{"formula": "AgNa5As2", "sg": "P6_3/mmc", "xc": "r²SCAN+rVV10", "electron effective mass [m_0]": 0.22}